Computed values

* Sn–O bond cleavage in Sn(OH)3-OSn(OH)3 (SnO2 cluster model) by HO2⁻ in aqueous solution with the anion's O–O bond left intact, 1 M etchant, 3 more waters treated explicitly, bond from the metal to the incoming group forms first: ωB97M-V/SMD//B3LYP-D4 (remark: this method missed its lab check; the metal has fewer neighbors than in many solids, so may react far more easily than its film; the metal may hold too few waters; ωB97M-V's barriers on metals are below measured ones; forms with a further bridge, which can be much lower, were left out) gas-phase electronic part of the Gibbs energy barrier at 25 °C 82.1 kJ/mol, continuum solvation part of the Gibbs energy barrier at 25 °C -38.8 kJ/mol, zero-point part of the Gibbs energy barrier at 25 °C -3.8 kJ/mol, thermal enthalpy part of the Gibbs energy barrier at 25 °C 0.4 kJ/mol, entropic (-TΔS) part of the Gibbs energy barrier at 25 °C -1.8 kJ/mol
* Ga–O scission by HF(aq) in a cluster model of In, Ga, Zn or Sn oxide such as IGZO or ITO (Ga(OH)2(H2O)–OSn(OH)3), 1 M etchant, 3 more waters treated explicitly, bond from the metal to the incoming group forms first: ωB97M-V/SMD//B3LYP-D4 (remark: this method missed its lab check; the metal has fewer neighbors than in many solids, so may react far more easily than its film; the metal may hold too few waters; ωB97M-V's barriers on metals are below measured ones; forms with a further bridge, which can be much lower, were left out) gas-phase electronic part of the Gibbs energy barrier at 25 °C 23.6 kJ/mol, continuum solvation part of the Gibbs energy barrier at 25 °C 13.2 kJ/mol, zero-point part of the Gibbs energy barrier at 25 °C 3.2 kJ/mol, thermal enthalpy part of the Gibbs energy barrier at 25 °C -6.3 kJ/mol, entropic (-TΔS) part of the Gibbs energy barrier at 25 °C 14.1 kJ/mol
* cleavage of the Si–Ge bond by aqueous F⁻ in the SiF3-GeH3 cluster model of SiGe, extra explicit waters: 3, etchant: 1 M, mechanism: associative: ωB97M-V/SMD//B3LYP-D4 (remark: this method missed its lab check; ωB97M-V's barriers for Ge and SiGe are far above those from measured etch rates) gas-phase electronic part of the Gibbs energy barrier at 25 °C 79.6 kJ/mol, continuum solvation part of the Gibbs energy barrier at 25 °C -33.8 kJ/mol, zero-point part of the Gibbs energy barrier at 25 °C -2.2 kJ/mol, thermal enthalpy part of the Gibbs energy barrier at 25 °C -6.0 kJ/mol, entropic (-TΔS) part of the Gibbs energy barrier at 25 °C 13.8 kJ/mol
* aqueous cleavage of the Si-O bond of Si(OSiH3)2(CH3)-OSiH3 (a cluster model of a low-k organosilicate) by water (helped by H2PO4⁻), extra explicit waters: 3, etchant: 1 M, mechanism: associative: ωB97M-V/SMD//B3LYP-D4 (remark: this method missed its lab check) gas-phase electronic part of the Gibbs energy barrier at 25 °C -5.4 kJ/mol, continuum solvation part of the Gibbs energy barrier at 25 °C 29.4 kJ/mol, zero-point part of the Gibbs energy barrier at 25 °C -1.5 kJ/mol, thermal enthalpy part of the Gibbs energy barrier at 25 °C -3.0 kJ/mol, entropic (-TΔS) part of the Gibbs energy barrier at 25 °C 65.2 kJ/mol
* the aqueous cleavage of the Si-O bond of Si(CH3)2(OH)-OH (a cluster model of a low-k organosilicate) by HF2⁻, 3 further explicit waters, etchant at 1 mol/L, associative path: ωB97M-V/SMD//B3LYP-D4 (remark: this method missed its lab check) gas-phase electronic part of the Gibbs energy barrier at 25 °C -40.4 kJ/mol, continuum solvation part of the Gibbs energy barrier at 25 °C 49.4 kJ/mol, zero-point part of the Gibbs energy barrier at 25 °C 7.4 kJ/mol, thermal enthalpy part of the Gibbs energy barrier at 25 °C 3.3 kJ/mol, entropic (-TΔS) part of the Gibbs energy barrier at 25 °C 42.7 kJ/mol
* aqueous cleavage of the Si-N bond of Si(NH2)3-NH2 (a cluster model of silicon nitride) by water (helped by acetic acid), extra explicit waters: 3, etchant: 1 M, mechanism: associative: ωB97M-V/SMD//B3LYP-D4 (remark: this method missed its lab check; ωB97M-V's Si-N barriers are far below those from measured etch rates) gas-phase electronic part of the Gibbs energy barrier at 25 °C -6.9 kJ/mol, continuum solvation part of the Gibbs energy barrier at 25 °C 60.6 kJ/mol, zero-point part of the Gibbs energy barrier at 25 °C -12.8 kJ/mol, thermal enthalpy part of the Gibbs energy barrier at 25 °C 2.1 kJ/mol, entropic (-TΔS) part of the Gibbs energy barrier at 25 °C -5.6 kJ/mol
* aqueous oxidation of the Ge-Ge bond of GeH(GeH3)(SiH3)-GeH3 (a cluster model of SiGe) by peracetic acid, extra explicit H2O: 3, etchant: 1 mol/L, mechanism: one-step oxidation: ωB97M-V/SMD//B3LYP-D4 (remark: this method missed its lab check; B3LYP-D4 and ωB97M-V disagree, so the saddle may be misplaced; probably too high, as this functional overestimates saddles with a long O-O bond; ωB97M-V's barriers for Ge and SiGe are far above those from measured etch rates) gas-phase electronic part of the Gibbs energy barrier at 25 °C 105.1 kJ/mol, continuum solvation part of the Gibbs energy barrier at 25 °C -5.0 kJ/mol, zero-point part of the Gibbs energy barrier at 25 °C 0.2 kJ/mol, thermal enthalpy part of the Gibbs energy barrier at 25 °C 2.2 kJ/mol, entropic (-TΔS) part of the Gibbs energy barrier at 25 °C 51.6 kJ/mol
* oxidation of the Ge–Si bond in the SiGe cluster model GeH(SiH3)2-SiH3 by HO2⁻ in water, with 3 extra water molecules treated explicitly, 1 mol L⁻¹ etchant, oxidation via a multistep mechanism: ωB97M-V/SMD//B3LYP-D4 (remark: this method missed its lab check; ωB97M-V's barriers for Ge and SiGe are far above those from measured etch rates) gas-phase electronic part of the Gibbs energy barrier at 25 °C -77.4 kJ/mol, continuum solvation part of the Gibbs energy barrier at 25 °C 74.0 kJ/mol, zero-point part of the Gibbs energy barrier at 25 °C 0.1 kJ/mol, thermal enthalpy part of the Gibbs energy barrier at 25 °C 5.3 kJ/mol, entropic (-TΔS) part of the Gibbs energy barrier at 25 °C 38.7 kJ/mol
* the aqueous cleavage of the Si-O bond of SiF3-OGe(OH)3 (a cluster model of SiGe's oxide) by acid hydrolysis with H3O⁺, 3 further explicit waters, etchant at 1 mol/L, associative path: ωB97M-V/SMD//B3LYP-D4 (remark: this method missed its lab check; probably too high, as the hydronium must stay beside the bond) gas-phase electronic part of the Gibbs energy barrier at 25 °C 35.0 kJ/mol, continuum solvation part of the Gibbs energy barrier at 25 °C -59.0 kJ/mol, zero-point part of the Gibbs energy barrier at 25 °C 16.2 kJ/mol, thermal enthalpy part of the Gibbs energy barrier at 25 °C -7.9 kJ/mol, entropic (-TΔS) part of the Gibbs energy barrier at 25 °C 73.6 kJ/mol
* Si nitride Si-N bond cleavage by F⁻ (Si(NHSiH3)2F-NHSiH3 cluster, water as solvent), extra explicit waters: 3, etchant: 1 M, mechanism: associative: ωB97M-V/SMD//B3LYP-D4 (remark: this method missed its lab check; ωB97M-V's Si-N barriers are far below those from measured etch rates) gas-phase electronic part of the Gibbs energy barrier at 25 °C -72.2 kJ/mol, continuum solvation part of the Gibbs energy barrier at 25 °C 67.8 kJ/mol, zero-point part of the Gibbs energy barrier at 25 °C 16.2 kJ/mol, thermal enthalpy part of the Gibbs energy barrier at 25 °C -5.9 kJ/mol, entropic (-TΔS) part of the Gibbs energy barrier at 25 °C 70.6 kJ/mol
* aqueous cleavage of the Ga-O bond of Ga(OH)2(H2O)-OIn(OH)2(H2O) (a cluster model of an oxide of In, Ga, Zn or Sn, such as IGZO or ITO) by HF with H3O⁺, via initial addition of the incoming ligand to the metal, 1 M etchant as a preformed complex, 3 added explicit waters: ωB97M-V/SMD//B3LYP-D4 (remark: this method missed its lab check; the metal has fewer neighbors than in many solids, so may react far more easily than its film; the metal may hold too few waters; ωB97M-V's barriers on metals are below measured ones; forms with a further bridge, which can be much lower, were left out) gas-phase electronic part of the Gibbs energy barrier at 25 °C 136.9 kJ/mol, continuum solvation part of the Gibbs energy barrier at 25 °C -62.5 kJ/mol, zero-point part of the Gibbs energy barrier at 25 °C -17.0 kJ/mol, thermal enthalpy part of the Gibbs energy barrier at 25 °C -1.9 kJ/mol, entropic (-TΔS) part of the Gibbs energy barrier at 25 °C 1.7 kJ/mol
* Si–H bond cleavage in the silicon cluster model Si(SiH3)3-H by OH⁻ in aqueous solution, extra explicit waters: 3, etchant: 1 M, mechanism: associative: ωB97M-V/SMD//B3LYP-D4 (remark: this method missed its lab check) gas-phase electronic part of the Gibbs energy barrier at 25 °C -27.2 kJ/mol, continuum solvation part of the Gibbs energy barrier at 25 °C 52.8 kJ/mol, zero-point part of the Gibbs energy barrier at 25 °C -3.0 kJ/mol, thermal enthalpy part of the Gibbs energy barrier at 25 °C -0.5 kJ/mol, entropic (-TΔS) part of the Gibbs energy barrier at 25 °C 54.4 kJ/mol
* aqueous cleavage of the Si-H bond of SiH(SiH3)2-H (a cluster model of silicon) by HF with HCl, microsolvated by 3 additional H2O, c(preassociated etchant) = 1 mol/L, direct path without an adduct: ωB97M-V/SMD//B3LYP-D4 (remark: this method missed its lab check) gas-phase electronic part of the Gibbs energy barrier at 25 °C 50.1 kJ/mol, continuum solvation part of the Gibbs energy barrier at 25 °C -3.2 kJ/mol, zero-point part of the Gibbs energy barrier at 25 °C -0.5 kJ/mol, thermal enthalpy part of the Gibbs energy barrier at 25 °C 1.7 kJ/mol, entropic (-TΔS) part of the Gibbs energy barrier at 25 °C 47.8 kJ/mol
* Si-Si bond scission by OH⁻(aq) across the SiF-Si dimer of the H-passivated Si9 cage cut from Si(100) to model silicon, extra explicit waters: 3, etchant: 1 M, mechanism: associative: ωB97M-V/SMD//B3LYP-D4 (remark: this method missed its lab check) gas-phase electronic part of the Gibbs energy barrier at 25 °C -77.4 kJ/mol, continuum solvation part of the Gibbs energy barrier at 25 °C 57.5 kJ/mol, zero-point part of the Gibbs energy barrier at 25 °C 0.6 kJ/mol, thermal enthalpy part of the Gibbs energy barrier at 25 °C -1.0 kJ/mol, entropic (-TΔS) part of the Gibbs energy barrier at 25 °C 57.7 kJ/mol
* silicon nitride wet-etch step in which aqueous HF with acetic acid breaks the Si-N bond of the model cluster Si(NH2)2F-NHSiH3, with 3 extra water molecules treated explicitly, 1 mol L⁻¹ preassembled etchant, via an associative pathway: ωB97M-V/SMD//B3LYP-D4 (remark: this method missed its lab check; probably overstates the barrier, as another protonated group would leave first; ωB97M-V's Si-N barriers are far below those from measured etch rates) gas-phase electronic part of the Gibbs energy barrier at 25 °C 63.6 kJ/mol, continuum solvation part of the Gibbs energy barrier at 25 °C -7.1 kJ/mol, zero-point part of the Gibbs energy barrier at 25 °C -3.9 kJ/mol, thermal enthalpy part of the Gibbs energy barrier at 25 °C -0.4 kJ/mol, entropic (-TΔS) part of the Gibbs energy barrier at 25 °C -1.8 kJ/mol
* hydrolysis of the Ge–Si bond in the SiGe cluster model GeH(OH)2-SiH3 by H2O in aqueous solution, 3 additional explicit water molecules, pure water, direct pathway without an adduct: ωB97M-V/SMD//B3LYP-D4 (remark: this method missed its lab check; ωB97M-V's barriers for Ge and SiGe are far above those from measured etch rates) gas-phase electronic part of the Gibbs energy barrier at 25 °C 147.3 kJ/mol, continuum solvation part of the Gibbs energy barrier at 25 °C -31.0 kJ/mol, zero-point part of the Gibbs energy barrier at 25 °C 2.9 kJ/mol, thermal enthalpy part of the Gibbs energy barrier at 25 °C -3.5 kJ/mol, entropic (-TΔS) part of the Gibbs energy barrier at 25 °C 49.5 kJ/mol
* aqueous cleavage of the In-O bond of In(OH)2(H2O)-OZn(OH)(H2O)2 (a cluster model of an oxide of In, Ga, Zn or Sn, such as IGZO or ITO) by HF, 1 M etchant, 3 more waters treated explicitly, bond from the metal to the incoming group forms first: ωB97M-V/SMD//B3LYP-D4 (remark: this method missed its lab check; the metal has fewer neighbors than in many solids, so may react far more easily than its film; the metal may hold too few waters; ωB97M-V's barriers on metals are below measured ones; forms with a further bridge, which can be much lower, were left out) gas-phase electronic part of the Gibbs energy barrier at 25 °C 20.1 kJ/mol, continuum solvation part of the Gibbs energy barrier at 25 °C 23.1 kJ/mol, zero-point part of the Gibbs energy barrier at 25 °C -2.5 kJ/mol, thermal enthalpy part of the Gibbs energy barrier at 25 °C -1.9 kJ/mol, entropic (-TΔS) part of the Gibbs energy barrier at 25 °C 3.4 kJ/mol
* aqueous oxidation of the Si-Si bond of SiHF-Si on an edge of a ten-atom cage cut from silicon and capped with H, as on a (100) face (a cluster model of silicon) by peracetic acid, with 3 extra water molecules treated explicitly, 1 mol L⁻¹ etchant, oxidation via a multistep mechanism: ωB97M-V/SMD//B3LYP-D4 (remark: this method missed its lab check; a structure keeps a stray imaginary mode) gas-phase electronic part of the Gibbs energy barrier at 25 °C 50.4 kJ/mol, continuum solvation part of the Gibbs energy barrier at 25 °C -41.7 kJ/mol, zero-point part of the Gibbs energy barrier at 25 °C 1.0 kJ/mol, thermal enthalpy part of the Gibbs energy barrier at 25 °C 1.0 kJ/mol, entropic (-TΔS) part of the Gibbs energy barrier at 25 °C 55.7 kJ/mol
* Si–Br bond rupture in liquid water by H2O attack on Si(SiH3)3–Br (a model cluster for halogen-etched Si), associative reaction in pure water with 3 more waters included explicitly: ωB97M-V/SMD//B3LYP-D4 (remark: this method missed its lab check; rough, as its top isn't a saddle) gas-phase electronic part of the Gibbs energy barrier at 25 °C 10.6 kJ/mol, continuum solvation part of the Gibbs energy barrier at 25 °C -28.5 kJ/mol, zero-point part of the Gibbs energy barrier at 25 °C 1.9 kJ/mol, thermal enthalpy part of the Gibbs energy barrier at 25 °C 4.5 kJ/mol, entropic (-TΔS) part of the Gibbs energy barrier at 25 °C 33.5 kJ/mol
* the aqueous oxidation of the Si-Ge bond of Si(OSiH3)3-GeH3 (a cluster model of SiGe under its native oxide) by peracetic acid, 3 further explicit waters, etchant at 1 mol/L, multistep oxidation: ωB97M-V/SMD//B3LYP-D4 (remark: this method missed its lab check; ωB97M-V's barriers for Ge and SiGe are far above those from measured etch rates) gas-phase electronic part of the Gibbs energy barrier at 25 °C 17.4 kJ/mol, continuum solvation part of the Gibbs energy barrier at 25 °C -6.3 kJ/mol, zero-point part of the Gibbs energy barrier at 25 °C 7.6 kJ/mol, thermal enthalpy part of the Gibbs energy barrier at 25 °C -5.1 kJ/mol, entropic (-TΔS) part of the Gibbs energy barrier at 25 °C 72.8 kJ/mol
* the aqueous cleavage of the In-P bond of InCl2(H2O)-PH2 (a cluster model of InP) by water, 3 further explicit waters, in pure water, hydrolysis: ωB97M-V/SMD//B3LYP-D4 (remark: this method missed its lab check; the metal has fewer neighbors than in many solids, so may react far more easily than its film; the metal may hold too few waters; ωB97M-V's barriers on metals are below measured ones) gas-phase electronic part of the Gibbs energy barrier at 25 °C 10.9 kJ/mol, continuum solvation part of the Gibbs energy barrier at 25 °C 32.0 kJ/mol, zero-point part of the Gibbs energy barrier at 25 °C -5.6 kJ/mol, thermal enthalpy part of the Gibbs energy barrier at 25 °C -2.8 kJ/mol, entropic (-TΔS) part of the Gibbs energy barrier at 25 °C 51.3 kJ/mol
* oxidative attack by aqueous peroxyacetic acid on the Ge–H bond of the Ge model cluster GeH2(GeH3)-H, extra explicit H2O: 3, etchant: 1 mol/L, mechanism: one-step oxidation: ωB97M-V/SMD//B3LYP-D4 (remark: this method missed its lab check; B3LYP-D4 and ωB97M-V disagree, so the saddle may be misplaced; probably too high, as this functional overestimates saddles with a long O-O bond; ωB97M-V's barriers for Ge and SiGe are far above those from measured etch rates) gas-phase electronic part of the Gibbs energy barrier at 25 °C 103.3 kJ/mol, continuum solvation part of the Gibbs energy barrier at 25 °C -15.0 kJ/mol, zero-point part of the Gibbs energy barrier at 25 °C -4.2 kJ/mol, thermal enthalpy part of the Gibbs energy barrier at 25 °C 2.6 kJ/mol, entropic (-TΔS) part of the Gibbs energy barrier at 25 °C 43.4 kJ/mol
* aqueous oxidation of the Si-Si bond of SiH(GeH3)(SiH3)-SiH3 (a cluster model of SiGe) by peracetic acid, extra explicit H2O: 3, etchant: 1 mol/L, mechanism: one-step oxidation: ωB97M-V/SMD//B3LYP-D4 (remark: this method missed its lab check) gas-phase electronic part of the Gibbs energy barrier at 25 °C 103.3 kJ/mol, continuum solvation part of the Gibbs energy barrier at 25 °C -45.6 kJ/mol, zero-point part of the Gibbs energy barrier at 25 °C 0.5 kJ/mol, thermal enthalpy part of the Gibbs energy barrier at 25 °C -1.6 kJ/mol, entropic (-TΔS) part of the Gibbs energy barrier at 25 °C 57.6 kJ/mol
* Zr-O bond breaking by H2O2(aq), without O-O scission, in ZrO2 modeled as a ZrF3-OZr(OH)3 cluster, 1 M etchant, 3 more waters treated explicitly, bond from the metal to the incoming group forms first: ωB97M-V/SMD//B3LYP-D4 (remark: this method missed its lab check; the metal has fewer neighbors than in many solids, so may react far more easily than its film; the metal may hold too few waters; ωB97M-V's barriers on metals are below measured ones; forms with a further bridge, which can be much lower, were left out) gas-phase electronic part of the Gibbs energy barrier at 25 °C 27.6 kJ/mol, continuum solvation part of the Gibbs energy barrier at 25 °C 28.2 kJ/mol, zero-point part of the Gibbs energy barrier at 25 °C -5.5 kJ/mol, thermal enthalpy part of the Gibbs energy barrier at 25 °C 1.8 kJ/mol, entropic (-TΔS) part of the Gibbs energy barrier at 25 °C -6.0 kJ/mol